With VASP (PBEsol), we obtain for 4H-SiC co-doped with Al (10^20.7 cm⁻³) and N (10^19 cm⁻³) and grown at 1600 °C with an anion share of 0.7 a log10 of the hole concentration in cm⁻³ of 20.69, an acceptor binding energy of 0.160 eV, a common logarithm of the compensating charge per cubic centimetre of 18.28 and a dopant supersaturation of 0.509 eV.